DFT results

hybrid DFT (HSE06) run on baddeleyite (ZrO2), Nb_{Zr}-C_{O} associate, global-minimum configuration found for each charge state (remark: the supercell may bias an open shell's anisotropy; not checked against measurements) finished: strain derivative of the defect formation energy, dE_f/dε, for biaxial tension in the (001) plane, q = -2, E_F at the VBM = -130 meV/%, strain sensitivity of the charged-state formation energy at the VBM, q = -2, uniaxial tensile stress along [100], signed per unit tensile strain = -99 meV/%